r2SCAN+rVV10 gives NaMgTeI (No. 156) an electron effective mass in the ab plane of 0.21 m_e and an effective electron mass in the c direction of 0.28 m_e.